First-principles data

Ca₂IP (R-3m) by PBE+D3 -> calculated band gap 1.61 eV
L12 Al₃Lu (Pm-3m), (001) plane strained biaxially by +1% by WC -> calculated band gap 0.00 eV; vs expt.: unstrained Al3Lu (Pm-3m): band gap = 0 eV (a metal, no gap)